Simulation summary

Zn7S6Se [Imm2], -0.5% biaxial strain in the (001) plane by r2SCAN → hole effective mass m<sub>h</sub>* harmonically averaged over directions 0.452 m_0, E<sub>strained</sub> − E<sub>unstrained</sub> 0.331 meV per atom, direction-averaged in-plane stress σ<sub>ip</sub> (positive for tension) -0.452 GPa
ZrHf<sub>2</sub>S<sub>2</sub>Se<sub>4</sub>, sheet, +1.5% uniaxial strain in its plane, at right angles to a shortest lattice vector by r2SCAN+rVV10 → hole effective mass m<sub>h</sub>* harmonically averaged over directions 0.227 m_0
AlGa<sub>3</sub>In<sub>2</sub>N<sub>6</sub> [Cm, No. 8], +0.75% biaxial strain in the (100) plane by PBEsol → hole effective mass m<sub>h</sub>* harmonically averaged over directions 0.296 m_0, E<sub>strained</sub> − E<sub>unstrained</sub> 1.432 meV per atom, direction-averaged in-plane stress σ<sub>ip</sub> (positive for tension) 2.570 GPa
ordered SnGe<sub>0.5</sub>Si<sub>1.5</sub>N<sub>4</sub> [Pm, No. 6] by PBE (remark: doubtful) → hole effective mass m<sub>h</sub>* harmonically averaged over directions 1.607 m_0